formula, space group, system, theory, remark, result
F occupying the oxygen site in underdense a-InGaZnO₄ (ρ = 5.24 g cm⁻³), -, at an O site with original bond lengths of 1.86 and 1.89 Å (Zn–O) and 2.05 Å (In–O), DD-PBE0, a learned potential made the glass; not checked against measurements; one site in one model, "reaction energy for filling the oxygen vacancy with ½F₂ (charge state 0 → +1, Fermi level at the CBM, negative if favorable) -3.70 eV; reaction energy for filling the oxygen vacancy with ½F₂ (charge state +2 → +1, Fermi level at the CBM, negative if favorable) -5.32 eV"
"lanthanum-doped HfO₂ in the polar Pca2_1 phase, La on 12.5% of cation sites with compensating V_O on 3.12% of O sites", -, "(001)-oriented film at 0% biaxial strain, single Hf₂₈La₄O₆₂ special quasirandom structure", r2SCAN+rVV10, -, "effective coordination number (ECN) of La 7.1; d_mean(La), bond length 2.423 Å; effective coordination number (ECN) of Hf 6.4; d_mean(Hf), bond length 2.124 Å; effective coordination number (ECN) of O 3.2; d_mean(O), bond length 2.137 Å"
chlorine–antimony neutral-atom pair in isolation, -, "lowest electronic state found, classical scattering, repulsive part of the potential, vs. center-of-mass energy", scalar-relativistic Hartree-Fock, not checked against measurements, momentum transfer cross-section σmt at a collision energy of 100 eV 4.57 Å²; momentum transfer cross-section σmt at a collision energy of 300 eV 2.68 Å²; momentum transfer cross-section σmt at a collision energy of 1000 eV 1.37 Å²; momentum transfer cross-section σmt at a collision energy of 3000 eV 0.663 Å²
α-cristobalite SiO2(101) with 4.9 single silanols per nm², -, "etch step (*O)3SiF + CHF3(g) → (*O)2SiF2 + *OCHF2 (CHF3 breaking the Si-O back bond), 1.63 nm² cell", r2SCAN+rVV10, charges from the smooth valence density, net atomic charge of the reacting Si in the TS from Bader analysis 3.28 e; net atomic charge of the reacting O in the TS from Bader analysis -1.54 e; net atomic charge of the reacting C in the TS from Bader analysis 1.65 e; net atomic charge of the reacting F in the TS from Bader analysis -0.83 e
bond-breaking step that turns adsorbed HCO into adsorbed CO plus hydrogen adatom on Al/Ni-terminated NiAl(110), -, -, optB88-vdW//rev-vdW-DF2, not checked against measurements, "reaction energy E_rxn, non-interacting separate adsorbates -0.43 eV"
aqueous cleavage of the Si-O bond of Si(CH3)3-OSi(OH)3 (a cluster model of a silylated oxide or low-k film) by two HF, -, "3 extra explicit H2O, [preassociated etchant] = 1 M, direct route, no adduct", ωB97M-V/SMD//B3LYP-D4, this method missed its lab check, "Eel(reactant complex) − Eel(separated reactants) -40.6 kJ mol⁻¹; electronic energy of the transition state relative to the separated reactants (Si-F forms, Si-O breaks and 5 H transfers) 29.3 kJ/mol; electronic energy of the post-reaction complex with respect to the separated reactants -47.0 kJ mol⁻¹"
amorphous In-Zn-O with In:Zn = 1:2, -, "Zn atom (neighbours O at 1.98, 2.02, 2.03 and 2.26 Å; H at 1.71 Å; nearest metal Zn at 3.05 Å; 1.71 Å from the defect) at an O vacancy holding two H (charge +1; as two H on metals; the missing O was bonded to 1 In and 3 Zn; nearest metals Zn at 1.7 Å, In at 1.9 Å, Zn at 2.2 Å, Zn at 2.7 Å and In at 3.2 Å)", LAK on r2SCAN geometries, a learned potential made the glass; the isotropic part lacks core polarization; this form is never the stable one in HSE06, ⁶⁷Zn Fermi contact coupling constant -11.7 MHz; smallest-magnitude principal value of the ⁶⁷Zn hyperfine tensor -0.8 MHz; ⁶⁷Zn hyperfine coupling Ayy (intermediate-magnitude principal value) -14.4 MHz; largest-magnitude principal value of the ⁶⁷Zn hyperfine tensor -20.0 MHz
RuSi, Pm-3m, "free-standing 0.55 nm diameter [110] nanowire, 8 atoms per repeat, as Ru4Si4", PBEsol on rescaled r2SCAN geometries, -, max. site magnetic moment 0.52 Bohr magnetons; minimum local magnetic moment (negative if antiparallel to the largest) -0.01 Bohr magnetons; signed sum of atomic magnetic moments in the 8-atom cell 1.34 Bohr magnetons
the gas-phase dissociative electron attachment e⁻ + SiMe3(CH2tBu) → SiMe3 + CH2tBu⁻, -, -, ωB97M-V//ωB97X-D3(BJ), not checked against measurements, 0 K thermochemical limit for the reaction 3.74 eV
the gas-phase reaction Al(CH3CH(CH2)CH3)3 → Al(CH3CH(CH2)CH3)2(CH3) + CH3CHCH2, -, -, ωB97M-V//PBE0-D3(BJ), not checked against measurements, enthalpy change for the reaction at 298 K 81.5 kJ mol⁻¹
lithium–nickel neutral-atom pair in isolation, -, "lowest state identified, atoms colliding head-on, vs. initial relative kinetic energy", scalar-relativistic Hartree-Fock, not checked against measurements, internuclear separation at closest approach for E = 3000 eV 0.1533 Å
H-terminated Si(111) (apart from the reaction site), -, "band of the Si-H stretch of SiH bonded to three Si (2 modes per cell) at the reacting site before the step SiH2Cl2(g) → SiHCl2* + H* (at two neighbouring top atoms (bare Si and bare Si)), 1.2 nm² surface cell", r2SCAN+rVV10, -, harmonic freq. (intensity-weighted avg.) 2148 cm⁻¹; anharmonicity-corrected wavenumber (Morse model) 2069 cm⁻¹; harmonic frequency with H replaced by D 1545 cm⁻¹